[DFT-r2SCAN] ScBiSbInO6 in R3: VRH shear modulus G = 35.14 GPa, Young's modulus (Voigt–Reuss–Hill average) = 84.86 GPa, elastic stiffness c11 = 140.1 GPa, elastic stiffness c12 = 57.78 GPa, elastic stiffness c13 = 3.74 GPa, elastic stiffness c33 = 71.00 GPa
[PBEsol+D3(BJ)] Al3InPSb3 in R3m: volume = 27.4 A^3/atom
[DFT-r2SCAN] AlRhWNb in P4mm: D(E) averaged from about 0.2 eV below to about 0.2 eV above E_F = 0.736 states/eV per atom, mean carrier speed at the Fermi energy = 3.229 10⁵ m/s, direction-averaged ω_p = 4.158 eV, intraband plasma frequency ω_p (E ∥ ab) = 4.637 eV, Drude plasma energy ħω_p along the c axis = 2.978 eV, orientation-averaged ρλ product = 11.17 10⁻¹⁶ Ω m²
[PET-OMat-S (machine-learned potential)] SnMn4Sr4Ge3 in I4mm (remark: not the ground state): volume = 25.1 A^3/atom
[DFT-HSE06] rock-salt zinc oxide in Fm-3m: calculated E_g = 2.70 eV [lab value: ZnO (phase not stated): band gap 3.4 eV (bulk, experimental value)]
[DFT-PBEsol] CaAg2In in Fm-3m: volume = 20.8 A^3/atom
[PET-OMat-S+D3(BJ) (machine-learned potential)] stannite Cu2CdGeSe4 in I-42m, +1.6% uniaxial strain along [100]: strain energy per atom = 0.647 meV per atom, applied uniaxial stress (σ > 0 for tension) = 0.567 GPa
[DFT-HSE06] Ba3HfZrTiO9 in P3m1: lowest zone-center optical phonon frequency (negative if imaginary) = 85.31 cm⁻¹
[DFT-r2SCAN] NbTaCN in P-6m2: ρ = 11.16 g/cm3, avg. NN distance r_NN = 2.225 angstrom, unit cell dimension a = 2.998 angstrom, lattice parameter c = 11.46 angstrom, average distance from the Nb site to its 6 nearest neighbors = 2.253 angstrom
[r²SCAN+D3(BJ)] As4Se3SCl4 in Cm: ρ = 3.945 g/cm3, avg. NN distance r_NN = 2.444 angstrom, unit cell dimension a = 12.32 angstrom, b = 7.497 angstrom, lattice parameter c = 8.910 angstrom, conventional-cell β = 133.4 degrees
[AM05] La3O4At in P4/mmm: average electron effective mass = 0.30 mₑ
[DFT-PBEsol] NaTlAu2Te2 in P-3m1: bulk modulus B = 38 GPa
[DFT-HSE06] PdY in Cmcm, uniaxial [010] strain of -1.2% (remark: without LO-TO splitting): top zone-centre optical mode = 173 cm⁻¹
[DFT-HSE06] Ni3Pd2CrP3 in Amm2: D(E) averaged from about 0.4 eV below to about 0.4 eV above E_F = 0.304 states/eV per atom, spin polarisation of the electronic states near the Fermi level = -8.79 %, largest single-site spin moment (m_max) = 3.030 μ_B, formation energy referenced to the P-62m phases of PdNiP and CrNiP = 16.38 meV per atom
[DFT-r2SCAN] B1 yttrium nitride, ε_biax = +1% in the (001) plane: strain energy per atom = 3.331 meV per atom, avg. in-plane stress (+ = tension) = 3.543 GPa
[DFT-r2SCAN] LaYCu2O2Te2 in P4mm: hole effective mass (harmonic mean over directions) = 0.466 mₑ